DFT results

r2SCAN+rVV10 gives a cluster of 4 magnesium atoms on a silanized, (101)-oriented α-cristobalite SiO$_{2}$ substrate with 2.4 trimethylsilyloxy and 2.4 OH groups per square nanometre (lowest form found, unreacted with the surface) (remark: this method missed its lab check; includes a change of depth between the clusters) an energy to split into supported clusters of 2 and 2 atoms of 1.16 eV.